Computed values

r²SCAN predicts that AgInS2 (P-4m2) has a ΔE vs. I-42d order of 10.64 meV/atom.
DFT-LDA predicts that CuGaS2 (Amm2) (remark: doubtful: it includes the strain energy of another functional's geometry) has a ΔE vs. I-42d order of 89.56 meV/atom.
SevenNet-0+D3(BJ) (machine-learned potential) gives ZnSnP2 (Aem2) a ΔE vs. I-42d order of 26.37 meV/atom.
r²SCAN gives ZnSiP2 (Pmm2) a ΔE vs. I-42d order of 47.98 meV/atom.
PET-OMat-S (machine-learned potential) gives AgGaTe2 (Aem2) a ΔE vs. I-42d order of 28.67 meV/atom.
GGA-PBEsol predicts that AgGaS2 (P-4m2) has a ΔE vs. I-42d order of 28.15 meV/atom.
r²SCAN gives CdGeAs2 (Pmm2) (remark: doubtful: it includes the strain energy of another functional's geometry) a ΔE vs. I-42d order of 71.61 meV/atom.
rSCAN predicts that MgCdSe2 (Pmn21) (remark: doubtful: it includes the strain energy of another functional's geometry) has a ΔE vs. I-42d order of 0.817 meV/atom.